DFT results

| formula | system | functional | remark | energy of the final state relative to the neutral dangling bond alone and HF in the gas [eV] |
|---|---|---|---|---|
| SiO2/Si0.5Ge0.5(001) strained to Si | Si dangling bond (backed by two Si and one Ge, a centre of the Pb family) near the interface, 0.9 Å into the Si0.5Ge0.5 from interface 1, total charge 0, reaction: Si• + HF → Si-F + H | HISS | one path at one site in one model; the released atom ends up bonded, not free; an end point may not be fully relaxed; the path dips below its end; not checked against measurements | -0.15 |
| a Si dangling bond (backed by two Si and one O) near the interface of Al2O3 on Si(001) | 0.6 Å into the Si from interface 2, the lower (001) face of Si against Al2O3, total charge 0, reaction: Si• + HF → Si-F + H | HISS | one path at one site in one model; the released atom ends up bonded, not free; an end point may not be fully relaxed; not checked against measurements | -0.82 |